{"formula": "NbYO4", "sg": "P2/c", "case": "neutral Nb interstitial, vs. pure elements, 24 atoms/cell", "xc": "r²SCAN", "formation energy E_f [eV]": 3.14}
{"formula": "TiZrSi", "sg": "P4/nmm", "case": "neutral Zr-on-Ti antisite, vs. pure elements, 24 atoms/cell", "xc": "GGA-PBEsol", "formation energy E_f [eV]": 0.45}
{"formula": "RbYIn2I6", "sg": "R3", "case": "neutral Y interstitial, 30-atom cell, from the pure elements", "xc": "r²SCAN", "formation energy E_f [eV]": -0.09}
{"formula": "RuLaGe3", "sg": "I4mm", "case": "neutral vacant Ge site (6-fold site), vs. pure elements, 25 atoms/cell", "xc": "HSE", "remark": "doubtful: it includes the strain energy of another functional's geometry", "formation energy E_f [eV]": 2.74}
{"formula": "InAu4Sr2Si3", "sg": "P-4m2", "case": "neutral vacant Si site (4-fold site), vs. pure elements, 30 atoms/cell", "xc": "PET-OMat-S (machine-learned potential)", "formation energy E_f [eV]": 0.10}
{"formula": "ScBa2P2", "sg": "C2/c", "case": "neutral N in an interstitial position, vs. pure elements, 30 atoms/cell", "xc": "r²SCAN", "formation energy E_f [eV]": -1.11}
{"formula": "BiSnSe", "sg": "P3m1", "case": "neutral B in an interstitial position, vs. pure elements, 24 atoms/cell", "xc": "rVV10", "formation energy E_f [eV]": 2.69}
{"formula": "MgAg5Zn", "sg": "P4/mmm", "case": "neutral Ag vacancy (12-fold site), 28-atom cell, from the pure elements", "xc": "r2SCAN+D3(BJ)-ATM", "formation energy E_f [eV]": 0.89}
{"formula": "Ni2Co2GeSi3", "sg": "Pm", "case": "neutral vacant Si site (next to 4 Co, 2 Ni and 2 Si), vs. pure elements, 32 atoms/cell", "xc": "r2SCAN+rVV10+SOC", "remark": "doubtful: it includes the strain energy of another functional's geometry", "formation energy E_f [eV]": 3.38}
{"formula": "Pt8PdCu2", "sg": "P-1", "case": "neutral Cu vacancy, 33-atom cell, from the pure elements", "xc": "r²SCAN", "formation energy E_f [eV]": 1.28}
{"formula": "NbSiC2", "sg": "Pmn21", "case": "neutral C vacancy (next to 3 Nb and 1 Si), 32-atom cell, from the pure elements", "xc": "r2SCAN+rVV10", "remark": "doubtful: it includes the strain energy of another functional's geometry", "formation energy E_f [eV]": 1.18}
{"formula": "Pb5Sn2S7", "sg": "P-1", "case": "neutral Pb vacancy (site 2 of 3), 28-atom cell, from the pure elements", "xc": "HSE", "remark": "doubtful: it includes the strain energy of another functional's geometry", "formation energy E_f [eV]": 1.36}